Computed values

At the HISS level, a non-defective Si–O linkage near the a-SiO2/a-InGaZnO4 heterointerface (model 2) (0.8 Å into the amorphous SiO2 from interface 2, total charge 0, reaction: Si-O + H2O → Si-OH + H-O) (remark: one path at one site in one model; an end point may not be fully relaxed; the path dips below its end; not checked against measurements) shows an energy of the final state with respect to the neutral site plus free H2O of 0.85 eV.